DFT results

triclinic CdCs2O4Pb in P1 / MACE-MPA-0 (machine-learned potential) / formation energy -1.21 eV per atom
orthorhombic Al5FeMn2 in Amm2 / PBEsol / formation energy -0.20 eV per atom